Calculated properties

r²SCAN predicts that orthorhombic ordered Zr$_{0.25}$Ti$_{0.75}$Ru (Pmmm, No. 47) has a mean Bader charge on zirconium atoms of 1.54 e, a mean Bader charge on titanium atoms of 1.45 e and a mean Bader charge on ruthenium atoms of -1.47 e.
r²SCAN gives Pr2NCl3 (Ibam) (remark: 4f levels left out) a calculated E$_g$^dir of 3.73 eV.
r2SCAN shifted to the HSE06 gap gives monoclinic RbPbTaO$_4$ (P2$_1$/m, No. 11) a refractive index in the long-wavelength limit of 1.79, a high-frequency relative permittivity of 3.22, an optical constant n at 589 nm of 1.83, a long-wavelength Δn of 0.061, a birefringence Δn at 589 nm of 0.069 and a constringence of 30.
r²SCAN predicts that Ba2Pt7In12 (P-6) has a Fermi-level DOS projected onto Ba 5d orbitals (per eV per Ba atom) of 0.34, a Fermi-level DOS projected onto Pt 5d orbitals (per eV per Pt atom) of 0.20, a Fermi-level DOS projected onto In 5s orbitals (per eV per In atom) of 0.052 and a Fermi-level DOS projected onto In 5p orbitals (per eV per In atom) of 0.33.
r²SCAN predicts that HfTi2Mo (Immm) has a mean Bader charge on hafnium atoms of 0.61 e, a mean Bader charge on titanium atoms of 0.68 e and a mean Bader charge on molybdenum atoms of -1.97 e.
r2SCAN+rVV10 predicts that monoclinic K$_2$La$_2$PaS$_6$ (C2/m, No. 12) has a saturation magnetic polarisation J$_s$ of 0.035 T.
r2SCAN+rVV10 gives monoclinic NaCuPuTeSe$_2$ (P2$_1$/m, No. 11) a Fermi-level density of states of 0.44 per eV per atom.
r²SCAN gives rhombohedral Li$_3$Al$_2$ (R$\bar{3}$m, No. 166) an imaginary part of the interband dielectric function at 3 eV of 25 and an imaginary part of the interband dielectric function at 5 eV of 2.9.
HSE predicts that monoclinic C$_{11}$H$_{14}$Cl$_3$NO$_6$ (P2$_1$, No. 4) has a calculated E$_g$^dir of 5.51 eV and a calculated band gap with SOC of 5.49 eV.
r2SCAN shifted to the HSE06 gap predicts that orthorhombic Y(CO$_3$)(OH) has a direct absorption onset at α = 1 μm⁻¹ of 7.44 eV, a calculated onset energy in excess of the band gap E$_g$ of 0.18 eV, a direct absorption onset at α = 10 μm⁻¹ of 7.84 eV, a direct absorption coefficient at 589 nm of 0.00 per μm and a maximum theoretical PV efficiency for a 0.5-micrometer-thick absorber (direct absorption only) of 0.0 %.
r²SCAN predicts that cubic Laves phase CaNi$_2$ has an average Bader volume of Ca of 12.5 Å3 and an average Bader volume of Ni of 16.3 Å3.
r2SCAN+rVV10 predicts that triclinic C$_{13}$H$_{21}$BrMgO (P$\bar{1}$, No. 2) has an electron effective mass along an axis tilted 13 degrees from [01$\bar{1}$] of 3.3 m₀, an electron effective mass along an axis tilted 13 degrees from [110] of 5.3 m₀ and an electron effective mass along an axis tilted 20 degrees from [1$\bar{1}$0] of 7.5 m₀.
r²SCAN predicts that hexagonal CaZnSn (P6$_3$mc, No. 186) has a zinc 3d occupation number per atom of 10, a centre of gravity of the occupied Zn 3d states with respect to the Fermi energy of -7.95 eV, a tin 5s occupation number per atom of 1.7, a centre of gravity of the occupied Sn 5s states with respect to the Fermi energy of -7.94 eV, a tin 5p occupation number per atom of 4.2 and a centre of gravity of the occupied Sn 5p states with respect to the Fermi energy of -2.61 eV.
r²SCAN predicts that Na2CuCl4 (C2/m) has a d$_{NN}$(Cu–Cl) of 2.28 Å and a d$_{NN}$(Na–Cl) of 2.73 Å.
r2SCAN+U predicts that monoclinic MgMn$_4$O$_8$ (C2/m, No. 12) has a hole effective mass m$_h$* at 12° from the (001) normal of 1.6 m₀, a hole mass along the b-axis of 3.9 m₀ and a hole effective mass at 12° from the a axis of 40 m₀.
r²SCAN gives tetragonal ZrP$_2$ (P4/nmm, No. 129) an imaginary part of the interband dielectric function at 0.5 eV of 30, an imaginary part of the interband dielectric function at 0.75 eV of 17, an imaginary part of the interband dielectric function at 1 eV of 12, an imaginary part of the interband dielectric function at 1.25 eV of 10, an imaginary part of the interband dielectric function at 1.5 eV of 13 and an imaginary part of the interband dielectric function at 2 eV of 24.
r²SCAN predicts that monoclinic Zr$_4$Ti$_2$Ga$_3$C$_3$ (C2/c, No. 15) has a Fermi-level density of states of 0.42 per eV per atom.
r2SCAN+rVV10 predicts that monoclinic C$_{10}$H$_8$Cl$_2$N$_2$OPb (C2, No. 5) has an electron effective mass along an axis tilted 10 degrees from [10$\bar{1}$] of 4.0 m₀, an electron effective mass along the b axis of 8.8 m₀ and an electron effective mass along an axis tilted 14 degrees from [101] of 20 m₀.
r²SCAN gives orthorhombic IrCuB (Fdd2, No. 43) an imaginary part of the interband dielectric function at 3 eV of 15 and an imaginary part of the interband dielectric function at 5 eV of 9.3.
r²SCAN gives tetragonal CaRhPdP$_2$ (I$\bar{4}$m2, No. 119) a maximum ρλ over the transport axes of 27.2 ×10⁻¹⁶ Ω m².
r²SCAN gives cubic Zr$_{12}$Co$_6$Bi (Im$\bar{3}$, No. 204) a net spin moment of 0.00 μ_B/atom.
r²SCAN predicts that cubic CaPd$_3$O$_4$ (Pm$\bar{3}$n, No. 223) has a spectral reflectance R(λ) at 450 nm of 33 %, a spectral reflectance R(λ) at 550 nm of 31 %, a spectral reflectance R(λ) at 633 nm of 47 % and a spectral reflectance R(λ) at 650 nm of 49 %.
r²SCAN predicts that pyrochlore-type PbTcO$_3$ has a saturation magnetic polarisation J$_s$ of 0.42 T and a spin polarization P at the Fermi energy of 96 %.
r²SCAN predicts that monoclinic CoInTiS$_3$ (P2$_1$/m, No. 11) has an elastic constant C$_{46}$ of 5.8 GPa.